DFT results

Formula	Space group	Functional	Heat of formation [eV atom⁻¹]
Al1 Ba2 Se5 Y1	P-1	r2SCAN+rVV10	-2.04
Au2 La1 Zn2	P4/nmm	r2SCAN	-0.61
Ba2 S6 Th1 Zr1	P2_1/c	r2SCAN+rVV10	-2.26
Ag1 Ge2 Y2	C2/m	r2SCAN	-0.75
La2Au3Ga4Sn	P-4m2	r2SCAN	-0.72
C10H16N4O9Pb	P-1	r2SCAN+rVV10	-0.55
Ba1 Cl8 Pa1 Tl2	Pmmm	r2SCAN+rVV10	-2.09
Ca3 H1 Rh2	C2/c	r2SCAN	-0.45
Ga1 Ni6 Te2	I4mm	r2SCAN	-0.20
RbLiPu2Br8	P2/m	r2SCAN+rVV10	-1.84
C15H9Cl2NO3	P-1	r2SCAN+rVV10	-0.08
Dy3 In1 S6	Pnnm	r2SCAN	-2.00
AcBiAs2	Pm	r2SCAN+rVV10	-0.86
B4 Nb1 Ti1	P6/mmm	r2SCAN	-0.95
La3Ge2Cl	Immm	r2SCAN	-1.41
Bi2 N2 Se3	P-1	r2SCAN+rVV10	-0.22